{"formula": "bilayer of SnSSe (Se-Sn-S from the bottom) on SnSSe (S-Sn-Se from the bottom) sliding from AbC AbC to AbC BcA stacking", "case": "registry given bottom first, anions in caps", "xc": "optB86b-vdW", "remark": "not checked against measurements", "lattice constant (fixed at the monolayer value) [Å]": 3.751}
{"formula": "a bilayer of SnSSe (S-Sn-Se from the bottom) on SnSe2 sliding from AbC AbC to AbC BcA stacking", "case": "sites lettered from the bottom, anions in capitals, strained to a common lattice", "xc": "r2SCAN+rVV10", "remark": "not checked against measurements", "in-plane lattice constant [Å]": 3.774, "biaxial strain ε applied to the SnSe2 layer [%]": -1.08, "equibiaxial strain of the SnSSe layer, stacked S-Sn-Se from the bottom [%]": 1.02, "unsigned potential step across a free-standing SnSSe layer on this lattice [V]": 0.300, "electrostatic potential step change (top − bottom, in vacuum) [mV]": 58.0, "out-of-plane 2D switchable polarisation (magnitude of ΔP_z/2) [pC/m]": 0.257}
{"formula": "bilayer of H-WSeTe (Te-W-Se from the bottom) on H-WSeTe (Se-W-Te from the bottom) sliding from AbA BaB to AbA CbC stacking", "case": "registry given bottom first, anions in caps", "xc": "rev-vdW-DF2", "remark": "not checked against measurements", "lattice constant (fixed at the monolayer value) [Å]": 3.414}
{"formula": "GaSe-type In2SeTe bilayer (upper layer Se-In-In-Te, lower layer Te-In-In-Se, from the bottom) sliding from AbbA BccB to AbbA CaaC stacking", "case": "registry given bottom first, anions in caps", "xc": "optB86b-vdW", "remark": "not checked against measurements", "lattice constant (fixed at the monolayer value) [Å]": 4.169, "electrostatic potential step change (top − bottom, in vacuum) [mV]": -36.7, "out-of-plane 2D switchable polarisation (magnitude of ΔP_z/2) [pC/m]": 0.162, "monolayer C11^2D [N/m]": 47.5, "monolayer C12^2D [N/m]": 12.4}
{"formula": "bilayer of BiTeI (Te-Bi-I from the bottom) sliding from AbC AbC to AbC BcA stacking", "case": "registry given bottom first, anions in caps", "xc": "rev-vdW-DF2", "remark": "not checked against measurements", "lattice constant (fixed at the monolayer value) [Å]": 4.354, "electrostatic potential step change (top − bottom, in vacuum) [mV]": 20.1, "out-of-plane 2D switchable polarisation (magnitude of ΔP_z/2) [pC/m]": 0.089}
{"formula": "MoSSe (S-Mo-Se upward) sliding atop MoSSe (Se-Mo-S upward) from AbA BcB to AbA CaC stacking", "case": "-4% in-plane biaxial strain, sites labeled bottom to top, uppercase for anions and lowercase for cations", "xc": "rev-vdW-DF2", "remark": "not checked against measurements", "in-plane lattice constant held at that of the equally strained single layer [Å]": 3.099, "electrostatic potential step change (top − bottom, in vacuum) [mV]": 126.8, "out-of-plane 2D switchable polarisation (magnitude of ΔP_z/2) [pC/m]": 0.561, "monolayer C11^2D [N/m]": 171.0, "monolayer C12^2D [N/m]": 35.3}
{"formula": "a 3-layer stack of α-In2Se3-type Ga2Se3 (fourfold side down) in AbBcA BcCaB CaAbC stacking", "case": "sites lettered from the bottom, anions in capitals", "xc": "r2SCAN+rVV10", "lattice constant (fixed at the monolayer value) [Å]": 3.776}
{"formula": "In2S3 bilayer (α-In2Se3 type) with the upper layer fourfold side down on the lower layer fourfold side up, sliding from AcBbA BcCaB to AcBbA CaAbC", "case": "-4% in-plane biaxial strain, sites labeled bottom to top, uppercase for anions and lowercase for cations", "xc": "LDA", "remark": "not checked against measurements; a layer's own planes slip at some shifts, so it may keep its form only by symmetry", "in-plane lattice constant held at that of the equally strained single layer [Å]": 3.672, "electrostatic potential step change (top − bottom, in vacuum) [mV]": 16.1, "out-of-plane 2D switchable polarisation (magnitude of ΔP_z/2) [pC/m]": 0.071, "maximum lateral force per unit area during interlayer sliding [MPa]": 305}
{"formula": "a 4-layer stack of GaSe in AbbA CaaC AbbA BaaB stacking", "case": "sites lettered from the bottom, anions in capitals", "xc": "optB86b-vdW", "remark": "not checked against measurements", "lattice constant (fixed at the monolayer value) [Å]": 3.773, "electrostatic potential jump from the vacuum below to the vacuum above [mV]": 0.4, "vertical 2D polarization (up is positive) [pC/m]": 0.004}
{"formula": "antiparallel bilayer of boron phosphide sliding from Ab Ba to Ab Cb stacking", "case": "registry given bottom first, anions in caps", "xc": "LDA", "remark": "not checked against measurements", "lattice constant (fixed at the monolayer value) [Å]": 3.181}